formula  case  functional  remark  result
amorphous InGaZnO4 of low density (5.24 g/cm³)  O atom (bonded to 2 Ga and 1 Zn; to 1 In, 2 Ga and 1 Zn without the defect; 3.40 Å from the defect) at an O vacancy (charge +2; the missing O was bonded to 1 In and 2 Ga; nearest metals Ga at 1.9 Å, Ga at 2.0 Å, In at 2.6 Å, In at 3.0 Å and Zn at 3.5 Å)  HSE06 on r2SCAN geometries  such values missed their lab check; a learned potential made the glass  ¹⁷O quadrupole coupling C_Q (eQV_zz/h) 5.01 MHz
amorphous In-Ga-Zn oxide (In:Ga:Zn = 2:1:3)  O atom (bonded to 1 Ga and 3 Zn; 3.96 Å from the defect) at an O vacancy (charge +2; the missing O was bonded to 1 In and 2 Zn; nearest metals Zn at 2.2 Å, Zn at 2.3 Å, In at 2.4 Å, Zn at 3.1 Å and In at 3.1 Å)  r2SCAN  such values missed their lab check; a learned potential made the glass  ¹⁷O quadrupole coupling C_Q (eQV_zz/h) -3.74 MHz; electric-field-gradient (EFG) asymmetry η 0.81
amorphous In-Ga oxide (In:Ga = 1:5)  O atom (bonded to 1 In and 2 Ga at 1.82 to 2.20 Å), defect-free, quenched sample 1  r2SCAN with semicore states  such values missed their lab check; a learned potential made the glass  ¹⁷O quadrupole coupling C_Q (eQV_zz/h) 3.98 MHz
a-In–Ga–Zn–O with cation ratio In:Ga:Zn = 2:3:1  O atom (bonded to 1 In, 1 Ga and 1 Zn; 3.90 Å from the defect) at interstitial H (charge -1; as a hydroxyl; nearest metals Zn at 2.5 Å, Ga at 2.5 Å, Ga at 2.6 Å, Ga at 2.8 Å and Ga at 3.2 Å)  r2SCAN  such values missed their lab check; a learned potential made the glass; metals trap two of the electrons, and in HSE06 such forms are almost never as stable as charge +1  ¹⁷O quadrupole coupling C_Q (eQV_zz/h) -5.26 MHz; electric-field-gradient (EFG) asymmetry η 0.56
a-In–Ga–Zn–O with cation ratio In:Ga:Zn = 1:1:4  O atom (bonded to 2 In and 2 Zn; 3.27 Å from the defect) at an O vacancy (charge +2; the missing O was bonded to 2 In and 2 Zn; nearest metals Zn at 2.4 Å, In at 2.4 Å, In at 2.4 Å, Zn at 2.9 Å and Zn at 3.4 Å)  r2SCAN  such values missed their lab check; a learned potential made the glass  ¹⁷O quadrupole coupling C_Q (eQV_zz/h) -2.97 MHz; electric-field-gradient (EFG) asymmetry η 0.42
amorphous In-Zn oxide (In:Zn = 1:5)  O atom (bonded to 3 In and 1 Zn; 3.58 Å from the defect) at interstitial H (charge -1; as H on metal; nearest metals Zn at 1.7 Å, Zn at 1.9 Å, In at 2.5 Å, Zn at 2.6 Å and Zn at 2.7 Å)  LAK on r2SCAN geometries  such values missed their lab check; a learned potential made the glass; usually not the lowest form at this charge  ¹⁷O quadrupole coupling C_Q (eQV_zz/h) 2.79 MHz
amorphous In-Ga-O with In:Ga = 1:2  O atom (bonded to 1 In and 2 Ga at 1.85 to 2.08 Å), quenched structure 2, no defects  r2SCAN with semicore states  such values missed their lab check; a learned potential made the glass  ¹⁷O quadrupole coupling C_Q (eQV_zz/h) 5.24 MHz
amorphous Ga2O3  O atom (bonded to 3 Ga; 2.92 Å from the defect) at interstitial H (charge +1; as a hydroxyl; nearest metals Ga at 2.3 Å, Ga at 2.3 Å, Ga at 2.8 Å, Ga at 2.8 Å and Ga at 3.2 Å)  r2SCAN  such values missed their lab check; a learned potential made the glass  ¹⁷O quadrupole coupling C_Q (eQV_zz/h) 3.85 MHz; electric-field-gradient (EFG) asymmetry η 0.19